{"compound": "orthorhombic Y2B3C2", "space_group": "Cmmm", "method": "r²SCAN, for its lowest face", "surface energy [J/m²]": 1.31, "work function [eV]": 2.87}
{"compound": "tetragonal Dy5Hg2Bi", "space_group": "I4/mcm", "method": "r²SCAN, for its lowest face", "surface energy [J/m²]": 0.88, "work function [eV]": 3.56}
{"compound": "RuSn", "space_group": "P213", "method": "r²SCAN, for its lowest face", "surface energy [J/m²]": 1.39, "work function [eV]": 4.50}
{"compound": "anti-ThCr2Si2-type Er2BiO2", "method": "r²SCAN, for its lowest face", "surface energy [J/m²]": 0.90, "work function [eV]": 3.63}
{"compound": "tetragonal Sc4Mg3", "space_group": "I4/mmm", "method": "r²SCAN+rVV10, for its lowest face", "surface energy [J/m²]": 0.85, "work function [eV]": 3.17}
{"compound": "Ba2Mg2P3", "space_group": "C2/m", "method": "r²SCAN+rVV10, for its lowest face", "surface energy [J/m²]": 0.66, "ionisation energy of the face [eV]": 3.11}
{"compound": "rhombohedral Gd2Co7", "method": "r²SCAN, for its lowest face", "surface energy [J/m²]": 1.46, "work function [eV]": 2.74}
{"compound": "Sc2ZrO", "space_group": "Cmmm", "method": "r²SCAN+rVV10, for its lowest face", "surface energy [J/m²]": 1.48, "work function [eV]": 3.63}